[PBEsol] Hf₆CNO (No. 149): bulk modulus B = 183 GPa
[PBEsol] ZrIr₂In (No. 139): bulk modulus B = 216 GPa
[PBEsol] RbKCd₂As₂ (No. 164): bulk modulus B = 28 GPa
[HSE06] CaPd₂Ag₄ (No. 139): bulk modulus B = 87 GPa
[MACE-MPA-0 (machine-learned potential)] Al₄TiGeO₁₀ (No. 38): bulk modulus B = 187 GPa
[PET-MAD-S 1.6+D3(BJ) (machine-learned potential)] AgCuHgGeSe₄ (No. 82): bulk modulus B = 56 GPa
[PET-MAD-S 1.6 (machine-learned potential)] ordered Ta₅Mo₀.₅W₀.₅ (No. 12): bulk modulus B = 149 GPa
[PET-OMat-S (machine-learned potential)] In₂Ga₅P₃As₄ (No. 160): bulk modulus B = 60 GPa
[SevenNet-l3i5 (machine-learned potential)] BaO4I2 (Ccce) (remark: doubtful: the cell is unstable against strain in DFT): bulk modulus B = 23 GPa
[PET-OMat-S (machine-learned potential)] Pr2CuNi3B4 (C222): bulk modulus B = 119 GPa
[EAM (force field)] CoAl₄ (No. 166): bulk modulus B = 79 GPa
[PBEsol] Lu2In2GaN5 (R-3m): bulk modulus B = 187 GPa
[PET-OMAD-S (machine-learned potential)] BaMgAu (No. 187): bulk modulus B = 32 GPa
[PBEsol] VNb2CN2 (I4/mmm): bulk modulus B = 270 GPa
[PBEsol] HfNiRhIn (F-43m): bulk modulus B = 177 GPa
[PET-MAD-S 1.6 (machine-learned potential)] HfTiCN (I41md): bulk modulus B = 229 GPa